{"compound": "SrAg2TiF8", "space_group": "P2/m", "method": "r2SCAN", "elastic constant C11 [GPa]": 59.0, "elastic constant C12 [GPa]": 39.4, "elastic constant C13 [GPa]": 23.3, "elastic constant C22 [GPa]": 108, "elastic constant C23 [GPa]": 39.5, "elastic constant C33 [GPa]": 70.4}
{"compound": "orthorhombic RhPd5In6", "space_group": "Cmmm, #65", "method": "r2SCAN", "reflectance at a wavelength of 450 nm [%]": 41, "reflectance at a wavelength of 550 nm [%]": 36, "reflectance at a wavelength of 633 nm [%]": 45, "reflectance at a wavelength of 650 nm [%]": 51}
{"compound": "monoclinic CaPtAuSb2", "space_group": "P21/m, #11", "method": "r2SCAN", "Sb 5p electron count per atom (filled states)": 3.7, "occupied Sb 5p band centre relative to E_F [eV]": -3.72}
{"compound": "orthorhombic Bi2CuSnSe5", "space_group": "Cmc21, #36", "method": "r²SCAN+rVV10", "d_NN(Cu–Se) [Å]": 2.38, "d_NN(Bi–Se) [Å]": 2.76, "d_NN(Sn–Se) [Å]": 2.77}
{"compound": "orthorhombic TlAlSiO4", "space_group": "Pnma, #62", "method": "r²SCAN shifted to the HSE06 gap", "n_∞": 1.76, "ε_∞": 3.11, "n(589 nm)": 1.79, "optical birefringence (λ → ∞)": 0.030, "refractive-index anisotropy at 589 nm": 0.034, "Abbe number V_d": 36, "experiment": "TlAlSiO4 (phase not stated): refractive index = 1.78 (at 589 nm, middle principal value)"}
{"compound": "orthorhombic PtGeSe", "space_group": "Pca21, #29", "method": "r2SCAN", "EFG V_zz (Ge) [×10²¹ V/m²]": 13.2, "EFG asymmetry parameter η at the Ge site": 0.05, "absolute value of the nuclear quadrupole coupling constant of germanium [MHz]": 62.8, "highest nuclear quadrupole resonance frequency of germanium [MHz]": 10.5, "EFG V_zz (Se) [×10²¹ V/m²]": 0.71, "EFG asymmetry parameter η at the Se site": 0.71}
{"compound": "KAcO2", "space_group": "R-3m", "method": "r2SCAN", "EFG V_zz (O) [×10²¹ V/m²]": 1.08, "EFG asymmetry parameter η at the O site": 0.00, "absolute value of the nuclear quadrupole coupling constant of oxygen [MHz]": 0.665, "highest nuclear quadrupole resonance frequency of oxygen [MHz]": 0.200}
{"compound": "orthorhombic Y3AgZn", "space_group": "Cmcm, #63", "method": "r2SCAN", "d_NN(Y–Ag) [Å]": 3.09, "d_NN(Y–Zn) [Å]": 3.09}
{"compound": "tetragonal Ta2CuZn", "space_group": "P4mm, #99", "method": "r2SCAN", "DOS at the Fermi level (SOC included) [per eV per atom]": 0.62, "cohesive energy including spin-orbit coupling [eV per atom]": 5.11}
{"compound": "cubic nonacobalt octasulfide", "space_group": "Fm-3m, #225", "method": "r2SCAN", "magnetic moment per atom [μ_B/atom]": 0.00}
{"compound": "tetragonal MgSnMoO6", "space_group": "P42nm, #102", "method": "r2SCAN", "EFG V_zz (Mg) [×10²¹ V/m²]": -0.55, "EFG asymmetry parameter η at the Mg site": 0.47, "absolute value of the nuclear quadrupole coupling constant of magnesium [MHz]": 2.65, "highest nuclear quadrupole resonance frequency of magnesium [MHz]": 0.764, "EFG V_zz (Sn) [×10²¹ V/m²]": -2.91, "EFG asymmetry parameter η at the Sn site": 0.42}
{"compound": "monoclinic Co4MnS8", "space_group": "C2/m, #12", "method": "r2SCAN", "elastic constant C11 [GPa]": 65.7, "elastic constant C12 [GPa]": 43.1, "elastic constant C13 [GPa]": 36.9, "elastic constant C22 [GPa]": 191, "elastic constant C23 [GPa]": 66.6, "elastic constant C33 [GPa]": 194}